First-principles data

A two-dimensional structure of Sn2SSe3 in Pm (2 monolayers) was studied in rev-vdW-DF2 (remark: doubtful), where its electron affinity equals 5.7 eV.